PBEsol predicts that Os2KO6 [Fm-3m] has an E_f of -1.22 eV atom⁻¹.
r2SCAN gives SrInGa [Pnma] a width of the photon-energy interval showing hyperbolic behaviour of 0.00 eV, a chroma √(a*² + b*²) of 4, a L* of 83, a CIELAB a* of -4, a CIE 1976 colour parameter b* of -1 and a smallest eigenvalue of the plasma frequency tensor of 2.12 eV.
r2SCAN gives UBaO2F4 [C2/m] a ρ_calc of 6.14 g/cm^3, an energy above the convex hull of competing phases of -14 meV per atom and a cohesive energy (E_coh) of 5.84 eV atom⁻¹.
r2SCAN predicts that Ra2LaTaO6 [C2/m] has a net spin moment of 0.00 μ_B/atom.
r2SCAN+rVV10 predicts that Cs2Ge2IBr5 [Pm] has an E_f of -1.18 eV atom⁻¹.
r2SCAN, of the electrons alone, at long wavelengths predicts that ScP3O9 [R3] has a real part of the refractive index of 1.468 and an optical anisotropy Δn of 0.034.
DD-r2SCANH with spin-orbit coupling predicts that SnNaCl3 [R3c] has a calculated energy band gap of 5.43 eV.
r2SCAN+rVV10 gives TaGa3Si2N4 [P-6m2] a flat-surface solar absorptance of 25 %, a plasmonic FOM (−Re ε/Im ε) at 633 nm of 0.65, a reflectance (633 nm) of 79 %, a luminous transmittance in daylight (10 nm film) of 47 % and a polarization contrast in reflectance at 633 nm of 43 points.